compound & space group & system & method & remark & result \\
\hline
3C-carborundum & - & Ru$_{Si}$ defect, total magnetization (μB): 1 for q = +1, 0 for q = 0 & HISS & - & mass-weighted atomic displacement between the relaxed +1 and 0 charge states 0.49 amu^½ Å; maximum displacement of any atom between the q = +1 and q = 0 geometries 0.03 Å \\
clean Mo(110) surface & - & surface Mo atom (bonded to 10 Mo, and to Si of the adsorbate; level with the adsorbate-free surface's top heavy atom) beside reacted SiMeCl3 (split into CH3Si (on Mo) and 3 × Cl (on Mo)), surface coverage 0.89 nm⁻² & RPBE ΔSCF on r²SCAN+rVV10 geometries & its lab check passed, but had no case like this; other products may be lower & Mo 3d5/2 BE (vs. E$_F$, one-point calibration to experiment) 227.60 eV; Mo 3d5/2 core-level shift with respect to the substrate line -0.29 eV \\
amorphous multicomponent oxide with In, Ga and Zn cations in a mole ratio of 1:3:2 & - & Ga atom (bonded to 4 O; 3.82 Å from the defect) at an O vacancy with one H 3.6 Å away (charge -1; as H on metal; the missing O was bonded to 1 Ga and 3 Zn; the metals nearest to the vacant site are Zn at 1.2 Å, Ga at 1.6 Å, Zn at 2.4 Å, Ga at 3.0 Å and Ga at 3.5 Å) & DFT-r2SCAN & such values missed their lab check; a learned potential made the glass; metals trap two of the electrons, and in HSE06 such forms are almost never as stable as charge +1; the sign means little, as η is near 1 & ⁷¹Ga QCC (C_Q) -14.2 MHz; quadrupolar asymmetry parameter η$_Q$ 0.98 \\
non-crystalline In-Ga oxide of metal composition In:Ga = 3:1 & - & Ga atom (bonded to 4 O; 3.96 Å from the defect) at interstitial H (charge +1; as a hydroxyl; nearest metals Ga at 2.2 Å, In at 2.6 Å, In at 2.6 Å, In at 2.7 Å and In at 2.7 Å) & LAK on r²SCAN geometries & such values missed their lab check; a learned potential made the glass & ⁷¹Ga QCC (C_Q) -14.4 MHz \\
α-quartz silicon(IV) oxide & P3$_2$21, #154 & Sn$_{Si}$–Sn$_{Si}$ center, charge -1, spin 1/2, about C1 symmetry, nucleus: O with 2 Sn at 1.97 to 2.03 Å, with the most spin & PBEsol on HSE06 geometries & a lower, rearranged state exists & isotropic hyperfine parameter a for ¹⁷O -94.9 MHz; ¹⁷O anisotropic HFCC A$_{aniso}$ (A∥ = A$_{iso}$ + 2A_aniso) -54.7 MHz; ¹⁷O quadrupole coupling constant 5.78 MHz; spin density integrated over the atom's Voronoi cell 0.333 electrons \\
single F adatom on 1L-WS$_2$ & - & - & rev-vdW-DF2 & the same calculation in r2SCAN+rVV10 missed its lab check on barriers & minimum activation energy for surface diffusion by hopping 0.364 eV \\
non-crystalline In-Ga oxide of metal composition In:Ga = 1:5 & - & O atom (bonded to 3 Ga; 2.61 Å from the defect) at interstitial H (charge -1; as H on metal; nearest metals Ga at 1.5 Å, Ga at 2.7 Å, Ga at 2.8 Å, Ga at 2.9 Å and Ga at 3.1 Å) & LAK on r²SCAN geometries & such values missed their lab check; a learned potential made the glass; usually not the lowest form at this charge & C_Q(¹⁷O) 5.70 MHz \\
OH-terminated m-HfO$_2$($\bar{1}$11) (terminal OH: 2.3 nm⁻², bridging OH: 2.3 nm⁻²) & - & O atom (bonded to S, and to Hf of the surface; one of 2 alike) of intact adsorbed MeSO3H, surface coverage 0.76 nm⁻² & r²SCAN ΔSCF on r²SCAN+rVV10 geometries & not checked against measurements; at best metastable, as a reacted form is lower & core-level shift (CLS) of O 1s with respect to O bound to S in the free methanesulfonic acid molecule 0.01 eV \\